First-principles data

crystal  space group  system  functional  remark  result
orthorhombic Ni5Al3  Cmmm  0.2 at.% excess Ni, with the a axis shorter than b  RPBE + transition-state theory with r²SCAN vibrations  the same calculation in r2SCAN missed its lab check on diffusion in compounds; a lower path may exist  E_a of Al net-transport diffusivity (not tracer) at 300 °C, ∥ c 2.31 eV; log₁₀ of the c-axis Al diffusivity for net mass transport (not the tracer diffusivity) in cm²/s at 100 °C -33.4; log₁₀ of the c-axis Al diffusivity for net mass transport (not the tracer diffusivity) in cm²/s at 300 °C -22.6; log₁₀ of the c-axis Al diffusivity for net mass transport (not the tracer diffusivity) in cm²/s at 400 °C -19.5
hexagonal Al5W  P6322  stoichiometric crystal  r²SCAN + transition-state theory with r²SCAN vibrations  this method missed its lab check on diffusion in compounds; a lower path may exist  activation energy for net-transport (non-tracer) diffusion of Al in the basal plane at 300 °C 2.08 eV; lg(D_⊥c/(cm²/s)) of Al, net-transport non-tracer diffusivity, T = 100 °C -29.4; lg(D_⊥c/(cm²/s)) of Al, net-transport non-tracer diffusivity, T = 300 °C -19.6; lg(D_⊥c/(cm²/s)) of Al, net-transport non-tracer diffusivity, T = 400 °C -16.9; in-plane (basal) D_0 for net mass transport of Al, non-tracer 0.05 cm²/s; ΔV* for Al diffusion ⊥ c (net transport, not tracer) 0.82 atomic volumes
tetragonal Al3Zr  I4/mmm  stoichiometric crystal, D023 structure  RPBE + transition-state theory with r²SCAN vibrations  the same calculation in r2SCAN missed its lab check on diffusion in compounds; a lower path may exist  activation energy for net-transport (non-tracer) diffusion of Al in the basal plane at 300 °C 2.34 eV; lg(D_⊥c/(cm²/s)) of Al, net-transport non-tracer diffusivity, T = 100 °C -33.5; lg(D_⊥c/(cm²/s)) of Al, net-transport non-tracer diffusivity, T = 300 °C -22.4; lg(D_⊥c/(cm²/s)) of Al, net-transport non-tracer diffusivity, T = 400 °C -19.4
Al3Li  Pm-3m  stoichiometric crystal  r²SCAN + transition-state theory with r²SCAN vibrations  this method missed its lab check on diffusion in compounds; a lower path may exist  local Arrhenius slope at 300 °C, as an activation energy, of the net-transport (not tracer) diffusivity of Al 1.68 eV; log10 of the mass-transport (non-tracer) diffusion coefficient of Al in cm²/s at 100 °C -23.9; log10 of the mass-transport (non-tracer) diffusion coefficient of Al in cm²/s at 300 °C -16.1; log10 of the mass-transport (non-tracer) diffusion coefficient of Al in cm²/s at 400 °C -13.8; pre-exponential term D_0 of Al diffusion (net transport, not tracer) 0.06 cm²/s; V_a of D_Al (net-transport diffusivity, not tracer) 0.95 atomic volumes
orthorhombic HfAl  Cmcm  stoichiometric crystal  PBEsol + transition-state theory with r²SCAN vibrations  the same calculation in r2SCAN missed its lab check on diffusion in compounds; a lower path may exist  E_a of Al net-transport diffusivity (not tracer) at 300 °C, ∥ c 3.11 eV; log₁₀ of the c-axis Al diffusivity for net mass transport (not the tracer diffusivity) in cm²/s at 100 °C -43.0; log₁₀ of the c-axis Al diffusivity for net mass transport (not the tracer diffusivity) in cm²/s at 300 °C -28.3; log₁₀ of the c-axis Al diffusivity for net mass transport (not the tracer diffusivity) in cm²/s at 400 °C -24.3
tetragonal Ru2Al3  I4/mmm  stoichiometric crystal  r²SCAN + transition-state theory with r²SCAN vibrations  this method missed its lab check on diffusion in compounds; a lower path may exist; uses lower magnetic states in which it wasn't relaxed  E_a of Al net-transport diffusivity (not tracer) at 300 °C, ∥ c 4.43 eV; log₁₀ of the c-axis Al diffusivity for net mass transport (not the tracer diffusivity) in cm²/s at 100 °C -60.2; log₁₀ of the c-axis Al diffusivity for net mass transport (not the tracer diffusivity) in cm²/s at 300 °C -39.3; log₁₀ of the c-axis Al diffusivity for net mass transport (not the tracer diffusivity) in cm²/s at 400 °C -33.5; c-axis diffusion prefactor D_0 for net mass transport of Al (non-tracer) 0.5 cm²/s; activation volume ΔV* of the net-transport diffusion coefficient of Al along c (not the tracer coefficient) 1.12 atomic volumes
tetragonal Al3Ta  I4/mmm  0.2 at.% excess Al, D022 structure  PBEsol + transition-state theory with r²SCAN vibrations  the same calculation in r2SCAN missed its lab check on diffusion in compounds; a lower path may exist  E_a of Al net-transport diffusivity (not tracer) at 300 °C, ∥ c 3.29 eV; log₁₀ of the c-axis Al diffusivity for net mass transport (not the tracer diffusivity) in cm²/s at 100 °C -44.5; log₁₀ of the c-axis Al diffusivity for net mass transport (not the tracer diffusivity) in cm²/s at 300 °C -29.0; log₁₀ of the c-axis Al diffusivity for net mass transport (not the tracer diffusivity) in cm²/s at 400 °C -24.7
cubic Zr3Al  Pm-3m  0.2 at.% excess Al  r²SCAN + transition-state theory with r²SCAN vibrations  this method missed its lab check on diffusion in compounds; leaves out a mechanism that could be faster; a lower path may exist  local Arrhenius slope at 300 °C, as an activation energy, of the net-transport (not tracer) diffusivity of Al 2.85 eV; log10 of the mass-transport (non-tracer) diffusion coefficient of Al in cm²/s at 100 °C -42.0; log10 of the mass-transport (non-tracer) diffusion coefficient of Al in cm²/s at 300 °C -28.6; log10 of the mass-transport (non-tracer) diffusion coefficient of Al in cm²/s at 400 °C -24.9; pre-exponential term D_0 of Al diffusion (net transport, not tracer) 0.0002 cm²/s; V_a of D_Al (net-transport diffusivity, not tracer) 0.64 atomic volumes